{"formula": "elemental ruthenium", "sg": "P6_3/mmc", "case": "adsorbed atomic F on the (0001) surface, unreconstructed, with the B step (close-packed, with a triangular microfacet), on the vicinal (01-19) surface with terraces 10.5 Å wide on average, between A and B steps in turn, one F per 8.1 Å of step, with F at the step, bonded to 2 Ru of the step's edge", "xc": "DFT-PBEsol", "remark": "converged only to about 0.04 eV", "change in the work function from the clean surface's [eV]": 0.17}
{"formula": "copper", "sg": "Fm-3m", "case": "adsorbed atomic Cl on the (111) surface, unreconstructed, with the A step (close-packed, with a square microfacet), on the vicinal (557) surface with terraces 12.4 Å wide, one Cl per 7.6 Å of step, with Cl at the step, bonded to 2 Cu of the step's edge and 1 Cu of the terrace", "xc": "DFT-PBEsol", "remark": "converged only to about 0.04 eV", "change in the work function from the clean surface's [eV]": 0.21}
{"formula": "Rh", "sg": "Fm-3m", "case": "adsorbed atomic O on the (111) surface, unreconstructed, with the A step (close-packed, with a square microfacet), on the vicinal (557) surface with terraces 13.1 Å wide, one O per 8.0 Å of step, with O in the terrace's middle, in an hcp hollow, bonded to 3 Rh of the terrace", "xc": "DFT-PBEsol", "remark": "converged only to about 0.04 eV", "change in the work function from the clean surface's [eV]": 0.11}
{"formula": "molybdenum", "sg": "Im-3m", "case": "solute Si on the (110) surface, unreconstructed, with the step along [1-11], on the vicinal (5 4 -1) surface with terraces 11.5 Å wide, one Si per 8.1 Å of step, with Si in place of a top-layer Mo atom at the step's foot", "xc": "DFT-PBEsol", "remark": "converged only to about 0.04 eV", "change in the work function from the clean surface's [eV]": -0.03}